| Compound | Space group | System | Functional | Remark | Result |
|---|---|---|---|---|---|
| amorphous Si$_3$N$_4$ functionalized with NH$_2$ (4.3/nm²) and NH (4.3/nm²) | - | etch step (*N)Si(OH)3 + H2O(g) + H2O(g) → *NH + H2O(g) + Si(OH)4(g) (H2O breaking the last Si-N back bond, with a second H2O as the proton's relay; once the site has reacted with 2 H2O), initial d(Si-O) = 1.63, 1.64, 1.64 Å and d(Si-N) = 1.71 Å at the reacting Si, 1.71 Å bond broken, cell area 1.16 nm² | r2SCAN+rVV10 | not checked against measurements; its edge-sharing tetrahedra may be unusually reactive; one patch of a glass that a learned potential made; one site of one small amorphous model; the surface is metastable, as it has a lower form | reaction energy (from the separated reactants to the separated products) 0.51 eV; reaction energy (from the separated reactants to the adsorbed products, before desorption) -1.29 eV; desorption energy of both gaseous products 1.80 eV |
| uncovered (111) face of iridium | - | Cl atom (bonded to W, and to Ir of the surface; Cl-W 2.78 Å, Cl-surface Ir 2.38 Å) of intact adsorbed WOCl4, at a coverage of 0.98/nm² | RPBE ΔSCF on r2SCAN+rVV10 geometries | not checked against measurements; partly dissociated, with a bond stretched by over 18%; at best metastable, as a reacted form is lower | core-level Cl 2p3/2 binding-energy shift (relative to Cl bonded to W in gaseous WOCl4, after adding the adsorbate-free surface's work function) -2.76 eV |
| reaction [Pd(C$_2$H$_8$N$_2$)(H$_2$O)$_2$]²⁺ ⇌ [Pd(C$_2$H$_8$N$_2$)(OH)(H$_2$O)]⁺ + H⁺ in aqueous solution | - | ligand, in any protonation state: ethylenediamine | r2SCAN-D4/SMD//B3LYP-D4 with 12 explicit outer waters | the same calculation in ωB97M-V/SMD missed its lab check; the method's mean absolute error on like measurements is 2.6 log units; a structure keeps a stray imaginary mode | pKa at 25 °C 2.5 |
| a 6-layer stack of WS2 in AbA BcB CaC BcB AbA BcB stacking | - | sites lettered from the bottom, anions in capitals | LDA | not checked against measurements | lattice constant (fixed at the lone layer's) 3.131 Å; electrostatic potential step (vacuum above minus below) -81.5 mV; out-of-plane 2D polarization (positive upward) -0.722 pC/m |
| hydroxylated (111) surface of bixbyite-type Y$_2$O$_3$ with a bridging OH coverage of 3.1 nm⁻² | - | surface O atom (bonded to H and 3 Y; 0.6 Å below the adsorbate-free surface's top heavy atom) beside reacted hexafluoroacetylacetone (enol) (split into C5HF6O2 (on Y) and H (on O)), at a coverage of 0.52/nm² | r2SCAN on r2SCAN+rVV10 geometries | other products may be lower | Bader charge of O (ground state) -1.41 e; Bader charge of O (with the core hole, counting its charge) -0.88 e |
| gaseous SnH(vinyl) | - | name: hydrido(vinyl)tin | binary-encounter-Bethe (BEB) theory on G0W0 levels//ωB97X-D3(BJ) | not checked against measurements | total electron-impact ionization cross section at 10 eV 0.439 Å²; total electron-impact ionization cross section at 12 eV 1.47 Å²; total electron-impact ionization cross section at 15 eV 3.06 Å²; total electron-impact ionization cross section at 20 eV 5.58 Å²; total electron-impact ionization cross section at 30 eV 8.64 Å²; total electron-impact ionization cross section at 50 eV 10.5 Å² |
| V_Si plus added H close to the interface between Si$_3$N$_4$ and Si(001) | - | Si side of interface 1, d = 3.8 Å | HSE | one site in one model; this method missed its lab check | isotropic Si-29 hyperfine coupling of the atom with the most spin (charge state -2) -412.5 MHz |
| hydroxylated α-Al2O3(0001), with 15.3 bridging OH per nm² | - | reaction O-H* + Sn(OMe)4 → O-Sn(OMe)3* + MeOH (first ligand exchange), 1.37 nm² cell | HSE06-D3(BJ)//r2SCAN+rVV10 | - | lowest unoccupied level of the slab (after the step, with any gaseous product gone, relative to vacuum) -0.92 eV |
| α-cristobalite SiO$_2$(101) surface with 4.9 single silanol groups per nm² | - | surface O atom (bonded to Si, and to V of the adsorbate; level with the adsorbate-free surface's top heavy atom) beside the adsorbed product of the step O-VOCl2* + H → O-VOCl* + HCl (earlier: VOCl3 binds at O-H and loses Cl as HCl), at a coverage of 0.61/nm² | PBEsol ΔSCF on r2SCAN+rVV10 geometries | its lab check passed, but had no case like this; the product may have lower forms | core-level O 1s binding energy (from the vacuum level of the adsorbate-free surface, calibrated to one measured line) 537.02 eV; core-level O 1s binding-energy shift (relative to the substrate's own line) -0.92 eV |
| Ga-Zn-O in the amorphous phase (Ga:Zn at. ratio 1:5) | - | O atom (bonded to 1 Ga and 2 Zn; 1.84 Å from the defect) at interstitial H (charge -1; as a hydroxyl; nearest metals Zn at 2.4 Å, Zn at 2.5 Å, Zn at 2.5 Å, Zn at 2.6 Å and Ga at 2.8 Å) | LAK on r2SCAN geometries | such values missed their lab check; a learned potential made the glass; metals trap two of the electrons, and in HSE06 such forms are almost never as stable as charge +1; includes a lasting rearrangement of the glass | quadrupole coupling C_Q of ¹⁷O 4.68 MHz |
| hydrogen-free silicon oxycarbide glass with 9 atomic percent carbon (simulated as Si$_{42}$C$_{10}$O$_{64}$) | - | reaction Si-O + H2S → Si-SH + H-O of one molecule with one Si-O bond, at one 1.67 Å bond picked for a low transition state and for a low product, with the attacked Si bonded to 4 O, and the leaving O to 2 Si at an angle of 133° to the bond, at the transition state | r2SCAN+rVV10 | the glass is a bond-switching model | imaginary wavenumber with the rest of the glass held still 814 cm-1; distance from the attacked Si to the leaving O 1.94 Å; distance from the attacked Si to the molecule's S 2.40 Å; distance from the molecule's S to the transferred H 1.53 Å; distance from the leaving O to the transferred H 1.33 Å |
| CH$_3$NCH$_2$ adsorbed on Al-terminated Al$_3$Ti(110) precovered with 8.6 C per nm² | - | lateral cell area: 1.4 nm² | rev-vdW-DF2 | this method missed its lab check on clean surfaces; the surface itself rearranges; the layer rearranges into a lower form than its reference; the layer has a lower arrangement that the search missed; may include a further rebuilding of the surface | adsorption energy (negative if bound) -2.69 eV |
| short-circuited oxide capacitor of tetragonal BaTiO$_3$ (001) (P4mm) on SrRuO$_3$(001) and under SrMoO$_3$(001), both electrodes with SrO termination | - | 17 cation planes thick, ending in TiO2, cubic perovskite SrRuO3 and cubic perovskite SrMoO3 strained to fit the film, abrupt single-domain model, polarized away from the top interface | r2SCAN+rVV10 | not checked against measurements; a band edge is near the Fermi level in r2SCAN+rVV10, so carriers may spill into the film | out-of-plane polarization in the film's middle as a share of the bulk's 92 % |
| Al$_{0.25}$Ga$_{0.75}$N/GaN(0001) with the Al$_{0.25}$Ga$_{0.75}$N coherently strained to the substrate | - | interstitial H (charge -1; 4.8 Å into the Al0.25Ga0.75N from the interface at the Ga face (0001) of GaN; nearest its centre are H at 0.0 Å, Al at 1.8 Å and Ga at 1.8 Å) in a stack | PBEsol on HSE06 geometries | atoms' shifts narrowly missed their lab check; one small model of the interface; the alloy is an ordered stand-in | initial-state Ga 2p binding-energy shift caused by the defect (mean over 2 atoms 3.7 Å from the defect's centre) -0.42 eV; initial-state Ga 2p binding-energy shift caused by the defect (one atom 3.8 Å from the defect's centre) -0.43 eV; initial-state Al 2p binding-energy shift caused by the defect (one atom 3.8 Å from the defect's centre) -0.42 eV |
| antiparallel bilayer of boron phosphide in Ab Cb stacking | - | sites labeled bottom to top, uppercase for anions and lowercase for cations | r2SCAN+rVV10 | - | interlayer spacing between the facing atomic planes 3.694 Å; interlayer shear mode of rigid layers 33.4 cm-1; interlayer breathing mode of rigid layers 68.6 cm-1 |
| VN | #187 | interstitial Mo diffusion | r²SCAN | - | Bader charge of Mo (at the transition state) 0.95 e; magnetic moment of Mo (at the transition state) 0 μB; relaxation volume (at the transition state) 24.4 Å³; shortest Mo-N distance (at the transition state) 1.83 Å; shortest Mo-V distance (at the transition state) 2.10 Å |
| ordered Mg$_{0.5}$Zn$_{0.5}$Se | #115 | interstitial As atom, ordered phase of the alloy | G₀W₀@r2SCAN + r2SCAN+rVV10 relaxation energies | a lower state may be missing; the host's gap may be too narrow; not converged with the cell's size; not checked against measurements | transition level above valence band (+1/0) 1.98 eV; transition level above valence band (0/-1) 2.35 eV |
| O vacancy with added F near the amorphous ZrO$_2$/amorphous SiO$_2$ interface | - | 1.2 angstroms inside the ZrO$_2$ (amorphous) from interface 1 | HSE | one site in one model; includes a wider rearrangement of the stack; its depth differs with its charge; not checked against measurements | binding energy (positive if bound) relative to a free F atom (charge +1 before and after) 7.05 eV; binding energy (positive if bound) relative to a free F atom (Fermi level at the CBM of amorphous ZrO2) 5.73 eV |
| non-crystalline In–Ga–Zn oxide with [In]:[Ga]:[Zn] = 1:1:2 | - | O atom (bonded to 4 Zn; 3.70 Å from the defect) at interstitial H (charge +1; as a hydroxyl; nearest metals Zn at 2.4 Å, Zn at 2.6 Å, Ga at 2.6 Å, In at 2.8 Å and Ga at 2.8 Å) | r²SCAN | such values missed their lab check; a learned potential made the glass | quadrupole coupling C_Q of ¹⁷O 1.92 MHz; field-gradient asymmetry η 0.71 |
| clean Ru(0001) single-crystal surface | - | ordered monolayer of the phosphonic acid C7H9O3P (R-PO(OH)2 → RPO3H* + ½ H2, R = benzyl), packing density 4.54 molecules/nm², 2 per supercell | optB88-vdW on rev-vdW-DF2 geometries | not checked against measurements; noisy by about 0.05 eV | work function of the uncoated surface 5.32 eV |
| wurtzite GaN | P63mc | Ca on Ga's site next to a vacancy of Ga, net spin 2 μB at charge +2 and 1 μB at charge +1 | r²SCAN | the same atoms are lower as another defect; one charge would lose its carrier to a band; such values missed their lab check | effective phonon energy (charge +2, along the +2/+1 configuration coordinate) 28 meV; relaxation energy (charge +1, from the geometry of charge +2) 0.44 eV; Huang Rhys factor (charge +1, from the geometry of charge +2) 12; effective phonon energy (charge +1, along the +2/+1 configuration coordinate) 27 meV; emission width at 0 K (electron capture at charge +2) 0.33 eV |
| HfSiO$_4$ (amorphous) | - | reaction Si-O + CH3OH → Si-OCH3 + H-O of one molecule with one Si-O bond, attack on Si in one SiO4 unit, breaking a representative 1.63 Å bond to the O that bridges 1 Si and 1 Hf at 137° | rev-vdW-DF2 on r2SCAN+rVV10 geometries | barely checked against measurements; a learned potential made the glass; other bonds change too; probably about 0.2 eV too low, to judge by coupled cluster on molecules; the search is unsure in glasses with a metal; the highest of 2 saddles; the attacked bond doesn't fully break; a higher saddle may lie on the way | transition-state energy (relative to the free gas and the empty glass) 2.19 eV |
| AlP | #216 | interstitial zinc at the 30° Shockley partial with an phosphorus core, Burgers vector 1/6⟨112⟩, line along ⟨110⟩, glide plane (111), core structure: glide set, with its core atoms paired along the line, one defect per 15.5 Å of line | HSE06 on r2SCAN geometries | not checked against measurements | most stable charge state (at the core, Fermi level at mid-gap) 0.00 e; most stable charge state (in the bulk, Fermi level at mid-gap) 2 e; transition level above the bulk valence band (+2/0, in the bulk) 1.78 eV |
| hexagonal La$_2$O$_3$ | - | Y-for-La substitution, charge 0, atom: O with 1 Y at 2.32 Å and 3 La at 2.35 Å, 2.3 Å from the defect | r²SCAN | - | Bader charge of O (ground state) -1.38 e; change in the Bader charge of O (from the perfect crystal) -0.02 e |